formula	symmetry	functional	result
LaTa4O12	Im-3m	r²SCAN	Curie point temperature 36 K; MFA critical temperature T_c 64 K; T_CW 64 K; magnon bandwidth W 617 meV
V2OF5	P1, triclinic	r2SCAN+U	Curie point temperature 35 K; MFA critical temperature T_c 217 K; T_CW 173 K; magnon bandwidth W 169 meV
sodium copper ruthenium oxide NaCu3Ru4O12	Im-3, cubic	r²SCAN	Curie point temperature 300 K; MFA critical temperature T_c 484 K; T_CW 118 K; magnon bandwidth W 433 meV
calcium yttrium rhodium oxide CaY2RhO6	P21/c, monoclinic	r²SCAN	Curie point temperature 19 K; MFA critical temperature T_c 27 K; T_CW 27 K; magnon bandwidth W 26 meV; spin-wave stiffness 61 meV Å²; exchange stiffness coefficient 0.19 pJ/m